* PtHfS$_3$Te (No. 156), +4.5% [0001] uniaxial strain: MN15-L energy at which optical absorption first reaches 10 per micrometre 1.528 eV, reflectivity at 589 nm 35.23 %, refractive index at 589 nm 3.284, imaginary part of the refractive index at 589 nm 1.388, refractive index at 193 nm 2.314, imaginary part of the refractive index at 193 nm 1.647
* Sr4In2Cu6Sn3Ge5 (Fmm2): PET-MAD-S 1.6 (machine-learned potential) G$_{VRH}$ 38.07 GPa, VRH Young's modulus 96.46 GPa, Poisson's ratio (Hill) 0.267, longitudinal sound speed in the polycrystalline material 4.248 km/s, speed of sound (shear waves, polycrystal) 2.396 km/s, Debye temperature derived from elastic moduli 287.4 K
* MnCsFrF$_5$ (No. 47): r2SCAN meta-GGA (remark: doubtful) m$_e$* 8.40 mₑ
* RhUSi$_5$ (No. 123): DFT-LDA formation enthalpy -0.32 eV atom⁻¹
* Ag$_2$RuO$_2$F$_4$ (No. 12): DFT-LDA formation enthalpy -1.25 eV atom⁻¹
* RuNb$_8$ (No. 139), +1% [100] uniaxial strain: SG4 near-Fermi-level density of states (DOS, window half-width ≈ 0.2 eV) 1.014 states/eV per atom
* Al$_5$GaP$_6$ (No. 157), +1% [11-20] uniaxial strain: DFT (PBEsol) static dielectric constant 11.0
* Bi$_4$Sc$_5$S (No. 139), using the Sc$_5$Sb$_4$S cell parameters: DFT (PBEsol) near-Fermi-level density of states (DOS, window half-width ≈ 0.2 eV) 0.312 states/eV per atom, G$_{VRH}$ 40.61 GPa, VRH Young's modulus 105.3 GPa, single-crystal elastic constant C11 129.5 GPa, single-crystal elastic constant C12 87.67 GPa, single-crystal elastic constant C13 34.20 GPa